Simulation summary

We ran r²SCAN ΔSCF on HSE06 geometries on an O atom (bonded to 2 Si at 1.62 to 1.64 Å with an angle of 146°; 1.8 Å from the defect's centre; 2.6 Å into the amorphous SiO2 from the interface) at interstitial H (charge +1; 1.7 Å into the amorphous SiO2 from the interface) in a stack of monoclinic HfO2(001) on amorphous SiO2 (remark: atoms' shifts narrowly missed their lab check; one small model of the interface; includes this model's interface dipole) and found that its O 1s core-level shift relative to the mean binding energy inside the defect-free monoclinic HfO2 is 2.52 eV.
We ran r²SCAN ΔSCF on HSE06 geometries on an added O atom (bonded to 1 O at 1.46 Å and 3 Al at 2.05 to 2.12 Å; 2.9 Å into the amorphous Al2O3 from the interface) at interstitial O (charge 0; 2.9 Å into the amorphous Al2O3 from the interface) in a stack of a-Al2O3/a-InGa3Zn2O8 stack (remark: atoms' shifts narrowly missed their lab check; one small model of the interface; includes a wider rearrangement of the stack; a final state kept from drawing electrons into an empty level) and found that its O 1s chemical shift from the average binding energy in the bulk-like region of the amorphous Al2O3 in the absence of the defect is 1.47 eV.
When the complex formed by a substitutional K impurity at the Sn site and interstitial H in tetragonal tin monoxide (charge 0, atom: O with 1 H at 0.98 Å, 3 Sn at 2.28 to 2.39 Å and 1 K at 2.79 Å, 1.0 Å from the defect) is calculated with r²SCAN ΔSCF (remark: such values missed their lab check), the O 1s core-level shift relative to the perfect crystal is 1.40 eV, the initial-state O 1s binding-energy shift with respect to the pristine crystal is 0.79 eV and the screening contribution to the O 1s binding-energy shift with respect to the pristine crystal is 0.61 eV.
We ran LAK ΔSCF on r²SCAN geometries on an O atom (neighbours Ga at 1.83 Å (which has 4 O), Ga at 1.92 Å (4 O), Ga at 1.96 Å (5 O), Zn at 2.39 Å (5 O); 3.71 Å from the defect) at an O vacancy (charge +2; the missing O was bonded to 3 Ga; nearest metals Ga at 1.9 Å, Ga at 2.6 Å, Ga at 2.8 Å, Ga at 3.0 Å and Ga at 3.0 Å) in amorphous Ga-Zn-O with Ga:Zn = 5:1 (remark: not checked against measurements; a learned potential made the glass; includes a lasting rearrangement of the glass; without the cell's charged background, about 0.2 eV higher per unit of positive charge) and found that its O 1s core-level binding energy shift relative to the O average in the defect-free film is 0.42 eV.
When an O atom (in C9H22O4V; bonded to C and V; one of 3 alike) of the adsorbed product of the step O-H* + VO(OiPr)3 → O-V(OH)(OiPr)3* on (101)-oriented α-cristobalite SiO2 with a single-silanol surface concentration of 4.9 × 10¹⁴ cm⁻² (coverage = 0.61/nm2) is calculated with r²SCAN ΔSCF on r²SCAN+rVV10 geometries (remark: not checked against measurements; the product may have lower forms), the core-level O 1s binding-energy shift (relative to O bonded to C and V in gaseous VO(OiPr)3) is 0.38 eV, the initial-state part of the O 1s shift (relative to O bonded to C and V in gaseous VO(OiPr)3) is 1.33 eV and the final-state (screening) part of the O 1s shift (relative to O bonded to C and V in gaseous VO(OiPr)3) is -0.95 eV.
We ran r²SCAN ΔSCF on an O atom (neighbours Ga at 1.85 Å (which has 4 O), Ga at 1.92 Å (4 O), Ga at 2.00 Å (4 O); 2.51 Å from the defect) at interstitial H (charge -1; as H on metal; nearest metals Zn at 1.7 Å, Ga at 1.8 Å, Ga at 2.7 Å, Zn at 2.8 Å and Zn at 3.0 Å) in amorphous Ga-Zn-O with Ga:Zn = 1:2 (remark: not checked against measurements; a learned potential made the glass; usually not the lowest form at this charge; includes a lasting rearrangement of the glass; without the cell's charged background, about 0.2 eV higher per unit of positive charge) and found that its O 1s core-level binding energy shift relative to the O average in the defect-free film is 0.56 eV.
We ran HSE06 ΔSCF on an O atom (bonded to 2 Hf at 2.14 to 2.30 Å and 2 Zr at 2.21 to 2.33 Å; 4.6 Å from the defect's centre; 2.3 Å into the orthorhombic Hf0.5Zr0.5O2 from the interface) at an O vacancy (charge 0; 1.9 Å into the amorphous SiO2 from the interface) in a stack of orthorhombic-phase (100) Hf0.5Zr0.5O2 on top of a-SiO2 (remark: atoms' shifts narrowly missed their lab check; one small model of the interface; the alloy is an ordered stand-in) and found that its O 1s core-level binding energy shift, referenced to the mean line inside orthorhombic Hf0.5Zr0.5O2 without the defect is 0.10 eV.
When an O atom (bonded to 3 Hf at 2.04 to 2.12 Å; 1.3 Å from the defect's centre; 5.4 Å into the amorphous HfO2 from the interface) at an O vacancy (charge +2; 5.5 Å into the amorphous HfO2 from the interface) in a stack of a-HfO2/a-In3GaZn2O8 stack is calculated with PBEsol ΔSCF on HSE06 geometries (remark: atoms' shifts narrowly missed their lab check; one small model of the interface; includes a wider rearrangement of the stack; atoms move off their sites), the XPS binding-energy shift of O 1s from the same atom's defect-free value is 0.99 eV, the O 1s core-level shift in the initial-state approximation, with respect to the same atom in the absence of the defect is 0.89 eV and the final-state component of the O 1s CLS vs. the same atom in the defect-free cell is 0.10 eV.